Simulation summary

According to ωB97M-V//ωB97X-D3(BJ), gaseous Co(MeCp)(chd)⁻ (doublet, anion of: (1,3-cyclohexadiene)(methylcyclopentadienyl)cobalt) has a quartet–doublet electronic energy gap (EQ − ED) of 0.23 eV.
According to PBE0-D3(BJ)//ωB97X-D3(BJ), gaseous Mn(SiH3)(CO)4⁺ (doublet, rearranged, cation of: tetracarbonyl(silyl)manganese) has a quartet–doublet electronic energy gap (EQ − ED) of 0.50 eV.